rock-salt strontium telluride [Fm-3m, #225], Te_i / r²SCAN+rVV10 with HSE06 band edges / zero-phonon line (ZPL) for electron capture at q = +1: 2.12 eV / lattice relaxation energy for electron capture by the +1 charge state: 0.27 eV / mean phonon energy of the q → q − 1 electron-capture transition with q = +1: 16 meV / lower bound to the Huang-Rhys S factor for electron capture at a centre in charge state +1: 17.3 / classical nonradiative multiphonon (NMP) barrier for electron capture in charge state +1: 3.12 eV / PL peak position for radiative electron capture by the +1 charge state: 1.85 eV
trigonal C2Sc3Sn2Zr [P3m1, #156], (0001) face, Sn termination above Zr and, on the other side, Sc termination above C, Sc, Sn and Sc / DFT-r2SCAN / mean surface energy γ: 1.74 J m⁻² / average tensile surface stress (τ_11 + τ_22)/2: 1.0 N/m
GaAl3N4 [Pm], interstitial N, in the growth that favours it most / r²SCAN with HSE06 band edges / ΔE_f(q = +2) with the Fermi energy at the VBM: 3.02 eV / ΔE_f(q = 0) with the Fermi energy at the VBM: 5.73 eV / ΔE_f(q = -1) with the Fermi energy at the VBM: 8.53 eV / ΔE_f(q = -3) with the Fermi energy at the VBM: 18.76 eV
orthorhombic Fe5Ir [Cmmm, #65], (010) face, 2 Fe termination above FeIr / DFT-r2SCAN / average surface stress (f_xx + f_yy)/2 (positive in tension): 1.0 N/m
tetragonal GaMgN [P4/nmm, #129], (001) face, Mg termination above N / DFT-r2SCAN / surface energy γ: 1.18 J m⁻²
NaFe(SO4)F·2H2O [P21/m], (001) surface, ending in O over O and 2 H, from the bulk band edges / r²SCAN+U / IP: 5.62 eV
La0.35Y0.65NbO4 [C2/c, #15], random-alloy phase / DFT-r2SCAN / V/N: 12.9 A^3/atom
YbMn4Al8 [I4/mmm], (110) surface, ending in 2 Mn over 2 Al / DFT-r2SCAN / E_vac − E_F: 4.25 eV
tetragonal SnO (tin monoxide) [P4/nmm, #129], Sb_i migration, tetragonal, -1 charge state / DFT-r2SCAN / 2D migration barrier in the (0 0 1) plane: 0.68 eV / three-dimensional diffusion barrier (upper limit): 1.33 eV
cubic PtSc2Zn [Fm-3m, #225], (100) face, 2 Sc termination above PtZn / DFT-r2SCAN / E_vac − E_F: 3.61 eV
tetragonal PdSe (palladium(II) selenide) [P42/mbc, #135], Mn_Pd, Wyckoff position 8h (0.23, 0.36, 0) / r²SCAN with HSE06 band edges (remark: further charges may be stable) / no. of unpaired e⁻ (charge +1): 4
monoclinic zirconium dioxide [P21/c, #14], Ta_Zr–Al_Zr pair / DFT-HSE06 (remark: at or just beyond a band edge in HSE06) / transition level ε(-1/-2) measured from the VBM: 5.26 eV / transition level ε(-1/-2) measured down from the CBM: -0.05 eV
orthorhombic CaSiSr [Pnma, #62], (101) face, SrSi termination above Sr, from the bulk band edges / DFT-HSE06 / E_vac − E_CBM: 2.18 eV
orthorhombic SbScTe3 [Pnma, #62], Te_i / r²SCAN+rVV10 with HSE06 band edges (remark: further charges may be stable) / E_ZPL (hole capture, initial charge -2): 0.72 eV / reorganisation energy λ for hole capture by a centre of charge -2: 0.11 eV / peak photon energy emitted if hole capture by the -2 charge state is radiative: 0.61 eV / emission FWHM at room temperature for hole capture in charge state -2: 0.18 eV
tetragonal Ca2Ge2Sn [P4/mbm, #127], (110) face, half a plane of Sn termination above Ca / DFT-r2SCAN / surface energy γ: 0.65 J m⁻²
V0.25Mo0.75 [Im-3m, #229], random-alloy phase / DFT-r2SCAN / formation energy: -0.09 eV per atom